Computed values

HfZr3O (space group P-1) by r2SCAN => density ρ 8.22 g/cm³, formation energy with respect to competing phases 11 meV/atom, atomisation energy per atom 6.46 eV per atom, N(EF) 0.46 per eV per atom
Ca3Bi4 (space group Cmcm) by r2SCAN+rVV10 => density ρ 7.11 g/cm³, formation energy with respect to competing phases 48 meV/atom, atomisation energy per atom 3.17 eV per atom, N(EF) 0.38 per eV per atom